Simulation summary

Task: estimate the GW (G0W0@r2SCAN) result for AlBCs2H6 (space group Cmcm) (start: r²SCAN).
Answer: calculated bandgap 2.02 eV

Q: What does HSE06 give for Na2O3Ti (space group C2/m)?
A: The calculated bandgap is 4.93 eV.

Q: What does evGW0 give for Ba3Cd2O3S2 (space group R3m)?
A: The calculated bandgap is 3.47 eV.

Task: estimate the PBE result for Gd2SSi (space group R-3m).
Answer: calculated bandgap 0.00 eV